DFT results

| Formula | Case | Functional | Remark | Result |
|---|---|---|---|---|
| gas-phase reaction of Ir(CH2CHCH2)(CO)2 with SiH2Cl2 giving the oxidative-addition product Ir(CH2CHCH2)(SiH2Cl)Cl(CO)2 | - | ωB97X-D3(BJ) | - | reaction entropy change ΔS at 298 K and a pressure of 1 bar -178.5 J/(mol K); zero-point energy correction to the reaction enthalpy 6.7 kJ mol⁻¹ |
| cubic indium(III) oxide | substitutional Ni impurity at the In site, at the In site with 6 O neighbors (average distance 2.18 Å), spin moment 0 μB in the +1 charge state and 1 μB in the 0 charge state | DD-r2SCAN | a lower electronic state was found; the host also self-traps holes; such barriers missed their lab check, and real ones can be far lower | classical barrier for hole capture at charge state 0 (configuration-coordinate diagram) 0.00 eV; Marcus barrier height for hole trapping at the defect with charge 0 0.00 eV |